Simulation summary

At the r2SCAN on HSE06 geometries level, an In–Sn defect pair (In_Hf–Sn_Hf) in baddeleyite-type HfO₂ (charge 0, spin 1/2, about C1 symmetry, nucleus: O with 2 Hf at 2.14 to 2.22 Å and 1 In at 2.22 Å, with the most spin) (remark: a lower, rearranged state exists; in a test radical the isotropic part was over 25% off the all-electron value) shows an isotropic ¹⁷O hyperfine coupling a of -82.3 MHz and an axial ¹⁷O hyperfine coupling b (A∥ = a + 2b) of -104 MHz.